Simulation summary

## monoclinic InAl₂As₃ in Cc, monoclinic, Alᵢ center
r2SCAN+rVV10 with HSE06 band edges results
remark: further charges may be stable
(3+/2+) CTL above the VBM: 0.86 eV
(3+/2+) CTL below the CBM: 1.17 eV
(2+/1+) CTL above the VBM: 1.21 eV
(2+/1+) CTL below the CBM: 0.83 eV
(1+/0) CTL above the VBM: 2.02 eV
(1+/0) CTL below the CBM: 0.01 eV

## orthorhombic SrZn₅ in Pnma, orthorhombic, (101) face, top layer Sr, then Zn
DFT (r2SCAN) results
isotropic surface stress f (tensile positive): 0.9 N/m